Q: What does collision-limit rate theory on ωB97M-V//ωB97X-D3(BJ) give for the gas-phase proton-transfer reaction Ti(CH$_{3}$)Cl$_{3}$ + HCOOH → Ti(HCOO)(CH$_{3}$)Cl$_{2}$ + HCl (remark: this method missed its lab check on rates; no saddle was found, and the real rate may be far lower; a second search found a slower path, over a saddle)?
A: The log10 of an upper bound on the reaction probability per collision (100 °C, high-pressure limit) is -2.7, the log10 of an upper bound on the reaction probability per collision (200 °C, high-pressure limit) is -2.3, the log10 of an upper bound on the reaction probability per collision (300 °C, high-pressure limit) is -2.1 and the log10 of an upper bound on the reaction probability per collision (400 °C, high-pressure limit) is -1.9.